r2SCAN+U+rVV10 gives MnTiI$_4$ in C2/m (remark: the magnetic order is undecided) a site magnetic moment (max.) of 4.61 Bohr magnetons, a saturation magnetisation μ_0M_s of 0.00 T and an energetic preference for ferromagnetism over the lowest-lying alternative ordering of -4 meV per magnetic atom.

r2SCAN meta-GGA gives Zr3CoSi3 in C2/m a site magnetic moment (max.) of 0.92 Bohr magnetons, a saturation magnetisation μ_0M_s of 0.00 T, an abs(P(E$_F$)) of 0.0 % and an energetic preference for ferromagnetism over the lowest-lying alternative ordering of -13 meV per magnetic atom.

r2SCAN+U gives LiCoMnF6 in P42nm a site magnetic moment (max.) of 3.34 Bohr magnetons, a saturation magnetisation μ_0M_s of 0.00 T and an energetic preference for ferromagnetism over the lowest-lying alternative ordering of -17.6 meV per magnetic atom.

r2SCAN+rVV10 predicts that K$_2$PbCuCl$_6$ in P2$_1$/c has a site magnetic moment (max.) of 0.55 Bohr magnetons, a saturation magnetisation μ_0M_s of 0.00 T and an energetic preference for ferromagnetism over the lowest-lying alternative ordering of -18 meV per magnetic atom.

r2SCAN+rVV10 gives Li2EuIn2Ge2 in R-3m (remark: the magnetic order is undecided) a site magnetic moment (max.) of 6.87 Bohr magnetons, a saturation magnetisation μ_0M_s of 0.00 T, an abs(P(E$_F$)) of 0.0 % and an energetic preference for ferromagnetism over the lowest-lying alternative ordering of -4 meV per magnetic atom.

r2SCAN meta-GGA predicts that PaGeO4 in I41/amd (remark: the magnetic order is undecided) has a site magnetic moment (max.) of 0.80 Bohr magnetons, a saturation magnetisation μ_0M_s of 0.14 T and an energetic preference for ferromagnetism over the lowest-lying alternative ordering of 5 meV per magnetic atom.

When Fe0.2Co0.8 (alloy) is measured, the saturation moment per atom is 1.95 μB. GGA-PBE gives FeCo$_4$ in Pnma a site magnetic moment (max.) of 2.53 Bohr magnetons, a saturation magnetisation μ_0M_s of 1.87 T, an abs(P(E$_F$)) of 69 % and an energetic preference for ferromagnetism over the lowest-lying alternative ordering of 43 meV per magnetic atom.

r2SCAN meta-GGA predicts that VPH$_4$Cl$_3$ in P6$_3$mc has a site magnetic moment (max.) of 2.39 Bohr magnetons, a saturation magnetisation μ_0M_s of 0.00 T and an energetic preference for ferromagnetism over the lowest-lying alternative ordering of -136 meV per magnetic atom.